Simulation summary

HSE06 run on SbSI [Pnma] finished: calculated band-gap energy = 2.18 eV [measured: optical gap = 1.95 eV (paraelectric, 300 K, optical absorption edge)]
PBEsol run on TaSnSe4, isolated sheet finished: work function Φ = 5.29 eV
PBEsol run on Ti2InC MAX phase, under an applied pressure of 3 GPa finished: density of states N(E) averaged over approximately EF ± 0.2 eV = 0.303 states/eV per atom
PET-OMAD-S (machine-learned potential) run on GaAlSb2 [P3m1], -0.5% biaxial strain in the (10-10) plane finished: volume = 28.6 A^3/atom